{"formula": "BiInO3", "sg": "R3c", "xc": "HSE06 hybrid DFT", "lattice constant a [Å]": 5.862, "lattice constant c [Å]": 14.76, "density [g/cm³]": 8.432, "mean distance to the nearest neighbour [Å]": 2.134, "shortest distance between two atoms [Å]": 2.115}
{"formula": "CaZr2Pd9", "sg": "P4/mmm", "xc": "r2SCAN meta-GGA", "lattice constant a [Å]": 4.023, "lattice constant c [Å]": 12.12}